First-principles data

crystal	case	method	remark	result
(2×1)-reconstructed Si(100) surface with each dimer capped by one OH and one H and all OH on the same side of the row	band of the Si-H stretch of SiH bonded to three Si (2 modes per cell) at the reacting site after the step O-H* + MoO2Cl2 → O-MoO2Cl* + HCl, computational cell 1.2 nm² in area	GGA-PBEsol	the product may have lower forms	average length of the stretching bonds 1.504 Å
polar o-phase (Pca21) HfO2 (001) film with 6 layers of metal ions and vacuum on both sides	bulk polarization along c, 1×2 supercell, OH⁻ on the positive termination and H⁺ on the negative one, each at a coverage of 1 per 52 Å² cell	r2SCAN+rVV10	not checked against measurements	deviation of the cation interplanar spacing d_1,2 from its bulk value (planes indexed from the surface with positive polarization charge) -1.7 %; deviation of the cation interplanar spacing d_2,3 from its bulk value (planes indexed from the surface with positive polarization charge) 1.9 %; deviation of the cation interplanar spacing d_3,4 from its bulk value (planes indexed from the surface with positive polarization charge) 0.5 %; deviation of the cation interplanar spacing d_4,5 from its bulk value (planes indexed from the surface with positive polarization charge) 3.0 %; deviation of the cation interplanar spacing d_5,6 from its bulk value (planes indexed from the surface with positive polarization charge) 0.5 %
Si0.5Ge0.5(100), with OH on each dimer's Si and H on its Ge, on alternate sides of the row	reaction BuSH → SBu* + H* (by S-H scission, opening one of the surface's Si-Ge bonds; BuSH = butanethiol), lateral cell area 1.22 nm², under 10 Pa of gas	transition-state theory on ωB97M-V//r2SCAN+rVV10	r2SCAN+rVV10 missed its lab check on sticking probabilities; one random arrangement of the alloy	Arrhenius parameter Ea for the rate constant from the adsorbed state at 250 °C 1.31 eV; log10 of the first-order rate constant for reaction of the adsorbed species, in s⁻¹, at 250 °C -0.5; common logarithm of the rate coefficient for the reverse process (per second) at 250 °C -2.6; log₁₀ of the forward reaction rate per surface site (s⁻¹) at 250 °C, back reaction ignored -8.0
clean (0001) facet of Ru	reaction HfCp(OMe)3 → Hf(C5H5)(OMe)2* + OMe* (HfCp(OMe)3 = (cyclopentadienyl)trimethoxohafnium), 1.01 nm² of surface per supercell	RPBE//r2SCAN+rVV10	r2SCAN+rVV10 missed its lab check on barriers	ΔE‡ (from the adsorbed state) 0.34 eV; apparent barrier (transition state vs. separated reactants) 0.71 eV